First-principles data

compound	system	method	remark	result
(2×1) Si(100) with Cl on every dimer atom, one each	etch step (*Ge)2SiCl2 + Cl(g) → (*Ge)SiCl3 + *Ge• (Cl• breaking the Si-Ge back bond, from the Si side; once the site has reacted with 1 Cl2; Ge in place of two of the site's Si neighbours), 1.18 nm² supercell	r²SCAN+rVV10	includes the strain of a crowded layer; the path was followed in a higher electronic state; without the halogen atom's spin-orbit coupling	ZPE correction to the reaction energy (separated reactants → product) 0.05 eV
Si0.5Ge0.5(100)-(2×1) surface, each dimer atom capped by one H	etch step (*Ge)(*Si)SiH2 + H(g) → (*Si)SiH3 + *Ge• (H• breaking the Si-Ge back bond, from the Si side; once the site has reacted with 1 H2), starting site geometry: one Si bound to H (1.49 Å), H (1.49 Å), Si (2.35 Å) and Ge (2.39 Å), cell area: 1.22 nm²	r²SCAN+rVV10	one random arrangement of the alloy	ZPE correction to the reaction energy (separated reactants → product) 0.20 eV
hydroxylated (101) surface of α-cristobalite SiO2, 4.9 OH nm⁻², all single silanols	reaction O-H* + Zr(NEtMe)4 → O-Zr(NEtMe)3* + HNEtMe (first ligand exchange), 1.63 nm² supercell	r²SCAN+rVV10	other bonds change too	ΔZPE of reaction (separated reactants → separated products) 0.07 eV